First-principles data

Formula  Symmetry  Functional  Shear modulus μ [GPa]  Young's modulus [GPa]
TaIr5  Cmmm  r2SCAN+rVV10  220  548
GaTiO3  P-3  DFT-r2SCAN  53  140
Fe2Al3Si  Fd-3m  DFT-r2SCAN  94  229
In2Te3  Imm2  r2SCAN+rVV10  14  35
Cu3SbSe3  P212121  r2SCAN+rVV10  17  46
TiWSe  P4/nmm  DFT-r2SCAN  47  115
AuBe2  Fd-3m  DFT-r2SCAN  84  214
PaTaO5  C2/c  r2SCAN+rVV10  92  241
Ac2MnO5  Pnma  DFT-r2SCAN  72  182
Ti2CdN  P63/mmc  DFT-r2SCAN  92  227
ThSi2-type YSi2  I41/amd  DFT-r2SCAN  20  56
Sn2Te2Se  R-3m  r2SCAN+rVV10  10  29
Sc2AsTe  P6_3/mmc  DFT-r2SCAN  54  132
Zn2TiO4  C2/m  DFT-r2SCAN  52  128
Li4Ni3Ti3Nb2O16  P1  r2SCAN+U  61  155
FeSbTe  P2_1/c  r2SCAN+rVV10  86  204
monoclinic Eu2SiO4  -  DFT-r2SCAN  48  122
Ir3S8  R-3  r2SCAN+rVV10  91  222
Ga6MoO12  R-3  DFT-r2SCAN  88  234
HoMoN2  Pnma  DFT-r2SCAN  155  383
MnSn3  P-1  DFT-r2SCAN  17  45
CrAl7  Fm-3m  DFT-r2SCAN  49  126
Mn3Al4  Immm  DFT-r2SCAN  65  150
PtAu  R-3m  r2SCAN+rVV10  51  143
Ba2HgS3  Pnma  r2SCAN+rVV10  26  65
NdMg5Sb4  P-3m1  r2SCAN+rVV10  21  55
NaHoSe2  R-3m  DFT-r2SCAN  29  71
CrZrO4  I41/amd  r2SCAN+U  120  311
YHf2Ru3  P-3m1  DFT-r2SCAN  86  222
orthorhombic SrTcO3  -  DFT-r2SCAN  80  210
LiBaAs  P-6m2  DFT-r2SCAN  25  61
K2LiCuF6  Fm-3m  r2SCAN+U  32  80